| Formula | Space group | System | Theory | Remark | Result |
|---|---|---|---|---|---|
| thortveitite (scandium disilicate) | - | (1 1 0) face | G0W0 from r²SCAN, with the vacuum from r²SCAN | - | electron affinity by G0W0 at the most stable face 1.69 eV; ionisation energy by G0W0 at the most stable face 9.48 eV |
| Y$_{2}$MgGeO$_{6}$ | Pmc2$_{1}$, #26 | (1 1 0) face | G0W0 from r²SCAN, with the vacuum from r²SCAN | - | electron affinity by G0W0 at the most stable face 2.52 eV; ionisation energy by G0W0 at the most stable face 7.66 eV |
| benitoite-type BaSi$_{4}$O$_{9}$ | - | (11$\bar{2}$2) face | G0W0 from r²SCAN, with the vacuum from r²SCAN | - | electron affinity by G0W0 at the most stable face 1.99 eV; ionisation energy by G0W0 at the most stable face 9.64 eV |
| ScAlTeO6 | P42nm | (110) surface | band alignment in G0W0 (on r²SCAN's bands) | - | electron affinity by G0W0 at the most stable face 4.43 eV |
| Mg$_{2}$ScO$_{2}$(BO$_{3}$) | Pbam, #55 | (1 1 1) face | G0W0 from r²SCAN, with the vacuum from r²SCAN | about 0.4 eV less on a face of like energy | electron affinity by G0W0 at the most stable face 0.57 eV; ionisation energy by G0W0 at the most stable face 7.68 eV |
| Y$_{3}$ScO$_{6}$ | Ibca, #73 | (1 1 1) face | G0W0 from r²SCAN, with the vacuum from r²SCAN | - | electron affinity by G0W0 at the most stable face 1.16 eV; ionisation energy by G0W0 at the most stable face 7.49 eV |